tribarium tungstate in C2/m, holes by r²SCAN+SOC → highest power factor over relaxation time (with a coefficient of at least 100 microvolt per K, 300 K) 5.8 ×10¹⁰ W/(m K² s)
antiferroelectric potassium cyanide, holes by HSE06+SOC → Seebeck coefficient at 600 K (doping 1e+18 per cm³) 765 μV/K, Seebeck coefficient at 600 K (doping 1e+19 per cm³) 567 μV/K, Seebeck coefficient at 600 K (doping 1e+20 per cm³) 370 μV/K, Seebeck coefficient at 600 K (doping 1e+21 per cm³) 187 μV/K
Ti(AsO4)F in C2/c, at 600 K by r²SCAN → lattice thermal conductivity 3.0 W/(m K), isotopically pure lattice thermal conductivity 3.0 W/(m K), lattice thermal conductivity in 100 nm grains 2.7 W/(m K), lattice thermal diffusivity 1.0 mm²/s, isochoric heat capacity 2.93 MJ/(m³ K), heat capacity weighted anharmonic linewidth percent of frequency 5.4
NiVO3 in P-1, at 300 K by r²SCAN+U → lattice thermal conductivity within one 100 nm grain (a) 7.9 W/(m K), lattice thermal conductivity within one 100 nm grain (b) 7.3 W/(m K), lattice thermal conductivity within one 100 nm grain (c) 7.3 W/(m K)
MgAlO(PO4) in P21/c by r²SCAN → highest polar longitudinal frequency 1221 cm-1
gallium(III) arsenate in I41md, at 600 K by r²SCAN → frequency below which heat is carried (50%) 105 cm-1, frequency below which heat is carried (90%) 284 cm-1
Ba3Zn5In2O11 in F-43m, holes by r²SCAN+SOC (remark: The holes are so heavy that they may hop rather than move in bands, which the calculation assumes) → highest power factor over relaxation time (300 K) 14 ×10¹⁰ W/(m K² s), highest power factor over relaxation time (600 K) 18 ×10¹⁰ W/(m K² s), highest power factor over relaxation time (900 K) 21 ×10¹⁰ W/(m K² s)
Cs2PdI2Br4 in I4/mmm, holes by HSE06+SOC → Seebeck coefficient at 900 K (doping 1e+18 per cm³) 359 μV/K, Seebeck coefficient at 900 K (doping 1e+19 per cm³) 514 μV/K, Seebeck coefficient at 900 K (doping 1e+20 per cm³) 324 μV/K, Seebeck coefficient at 900 K (doping 1e+21 per cm³) 147 μV/K
La3MgBi5 in P63/mcm by r²SCAN+rVV10 → rms displacement along one axis at 0 K (La) 0.040 Å, rms displacement along one axis at 0 K (Mg) 0.067 Å, rms displacement along one axis at 0 K (Bi) 0.037 Å
LiSi2N3 in Cmc21 by r²SCAN (remark: signs depend on the cell's orientation) → electrons' part of the Pockels coefficient (r33) 0.07 pm/V, electrons' part of the Pockels coefficient (r42) -0.14 pm/V, electrons' part of the Pockels coefficient (r23) -0.15 pm/V, electrons' part of the Pockels coefficient (r51) -0.33 pm/V, electrons' part of the Pockels coefficient (r13) -0.33 pm/V
Ga2SiF6 in Pnnm by r²SCAN → mean on site force constant (Ga) 46 N/m, mean on site force constant (Si) 596 N/m, mean on site force constant (F) 163 N/m
Rb2KMoF6 in Fm-3m by HSE06 → electronic permittivity 2.07, refractive index 1.44, birefringence 0.000, reflectance below the gap 0.032, electronic polarisability 11.8 Å³ per formula unit
Hf2Pd2GaBi in I-42d by r²SCAN (remark: signs depend on the cell's orientation) → piezoelectric stress coefficient (e14) -0.24 C/m², piezoelectric stress coefficient (e36) -0.14 C/m²
AgIn5Se4S4 in P-42m, holes by r²SCAN+SOC (remark: The undoped crystal's own electrons and holes change the coefficient by 10 μV/K or more up to 10¹⁸ per cm³ at 600 K and up to 10¹⁹ at 900 K, and the second set's often at heavier doping and lower temperature too. Those values, of which some even have their sign reversed, hang on the gap, and on giving electrons and holes the same relaxation time. r2SCAN usually makes a gap too narrow. HSE06 gives these bands a gap of 1.21 eV) → Seebeck coefficient at 600 K (doping 1e+18 per cm³) 664 μV/K, Seebeck coefficient at 600 K (doping 1e+19 per cm³) 523 μV/K, Seebeck coefficient at 600 K (doping 1e+20 per cm³) 325 μV/K, Seebeck coefficient at 600 K (doping 1e+21 per cm³) 129 μV/K
monoclinic WO3 in P21/c, at 300 K by r²SCAN → median free path (heat carriers) 15 nm, median speed (heat carriers) 2.8 km/s, median lifetime (heat carriers) 4.1 ps
SrPS4 in P-1, electron carriers by r²SCAN+SOC → Seebeck coefficient at 300 K (doping 1e+18 per cm³) -691 μV/K, Seebeck coefficient at 300 K (doping 1e+19 per cm³) -493 μV/K, Seebeck coefficient at 300 K (doping 1e+20 per cm³) -296 μV/K, Seebeck coefficient at 300 K (doping 1e+21 per cm³) -105 μV/K